{"compound": "ZnCuPt2", "space_group": "I4/mmm", "method": "PET-OMAD-S (machine-learned potential)", "atomic volume [A^3/atom]": 14}